Computed values

PtSrGe3 [No. 107], mobile electrons by r2SCAN+SOC (remark: The undoped crystal's own electrons and holes change the coefficient by 10 μV/K or more up to 10²¹ per cm³ at 300 K, up to 10²¹ at 600 K and up to 10²¹ at 900 K, and the second set's often at heavier doping and lower temperature too. Those values hang on the overlap, and on giving electrons and holes the same relaxation time. HSE06 gives these bands no gap) => (PF/τ)_max (300 K) 1.0 ×10¹⁰ W/(m K² s), (PF/τ)_max (600 K) 3.2 ×10¹⁰ W/(m K² s), (PF/τ)_max (900 K) 5.9 ×10¹⁰ W/(m K² s)
In2Bi4S9 [No. 165] by r2SCAN+SOC (remark: The undoped crystal's own electrons and holes change the coefficient by 10 μV/K or more up to 10¹⁸ per cm³ at 600 K and up to 10¹⁹ at 900 K, and the second set's often at heavier doping and lower temperature too. Those values hang on the gap, and on giving electrons and holes the same relaxation time. r2SCAN usually makes a gap too narrow. HSE06 gives these bands a gap of 0.86 eV) => thermoelectric power of the undoped crystal at 300 K with density-of-states scattering -684 μV K⁻¹, thermoelectric power of the undoped crystal at 600 K with density-of-states scattering -351 μV K⁻¹, thermoelectric power of the undoped crystal at 900 K with density-of-states scattering -218 μV K⁻¹
Li9NS3 [No. 221] by r2SCAN => Frohlich constant for electrons 1.58, electron polaron binding energy 84 meV, polaron effective mass m*p (electron) 0.51 m_e, αh 3.45, hole-polaron binding energy Eb 189 meV, polaron-renormalised hole mass 4.3 m_e
C15 CaIr2 [Fd-3m] by r2SCAN => DOS at the Fermi level (SOC included) 0.90 per eV per atom, E_coh with spin-orbit coupling 5.49 eV/atom